Simulation summary

Crystal & Space group & Functional & Remark & ΔH$_{f}$ [eV/atom] \\
\hline
Ti4CoAl7 & Pmmm & MACE-MPA-0 (machine-learned potential) & not the ground state & -0.41 \\
InNbP2Br2 & Pm & SevenNet-0+D3(BJ) (machine-learned potential) & - & -0.50 \\
Sn$_{2}$GeSeTe$_{2}$ & P3m1, no. 156 & DFT-PBEsol & doubtful: it includes the strain energy of another functional's geometry & -0.29 \\
Ni$_{3}$RuPt$_{2}$ & C2/m, no. 12 & MACE-MPA-0 (machine-learned potential) & - & 0.02 \\